When NaAgO (I4/mmm) (started as I4/mmm) is calculated with LDA, the computed bandgap energy is 1.20 eV.